Simulation summary

formula & system & functional & remark & result \\
\hline
freestanding (110) film of cubic-phase CeO$_{2}$ (fluorite, space group Fm-3m) with a thickness of 8 cation layers & with 2 HCl taken up on each face per 42 Å² cell & one-shot HSE06 on r2SCAN+rVV10 orbitals and geometries & not checked against measurements; sensitive to the arrangement of H; the k-mesh can miss a band edge & ionization energy (IE) on the side with the higher vacuum energy 8.13 eV; IE (lower-E$_{vac}$ face) 7.93 eV \\
vacuum-separated Hf$_{0.5}$Zr$_{0.5}$O$_{2}$ (112) slab containing 8 cation planes and constructed from the tetragonal structure (space group P42/nmc) & indexed on a 3.6 × 3.6 × 5.2 Å cell, Hf and Zr in alternate planes, with 1 HCl taken up on each face per 37 Å² cell & one-shot HSE06 on r2SCAN+rVV10 orbitals and geometries & this method missed its lab check; it may have no barrier to the lower form; sensitive to the arrangement of H; only metastable; the k-mesh can miss a band edge & ionization energy (IE) from the bulk VBM to the higher of the two faces' vacuum levels 9.66 eV; ionisation energy from the bulk band edge (face with the lower vacuum level) 9.52 eV \\
antipolar o-HfO$_{2}$ (010) film (Pbca, freestanding, 6 cation layers thick) & indexed on a 10.0 × 5.2 × 5.0 Å cell, with 2 HF taken up on each face per 50 Å² cell & one-shot HSE06 on r2SCAN+rVV10 orbitals and geometries & not checked against measurements; sensitive to the arrangement of H; the k-mesh can miss a band edge & ionisation potential averaged over the two faces 8.46 eV; electron affinity averaged over both surfaces 2.42 eV; calculated bandgap energy (counting any surface states) 6.0 eV \\
vacuum-separated ZrO$_{2}$ (101) slab containing 6 cation planes and constructed from the tetragonal structure (space group P42/nmc) & indexed on a 3.6 × 3.6 × 5.2 Å cell, bare, doped with 2 Nd for Zr and 1 O vacancy per 45 Å² cell, dopants in the outermost cation layer & one-shot HSE06 on r2SCAN+rVV10 orbitals and geometries & not checked against measurements; the k-mesh can miss a band edge; 4f levels left out & ionization energy of the surface near the dopants 7.56 eV; VBM depth below the far-side vacuum level 7.82 eV; surface electron affinity on the side of the slab closer to the dopants 2.14 eV; EA (far face) 2.40 eV; calculated bandgap energy (counting any surface states) 5.4 eV \\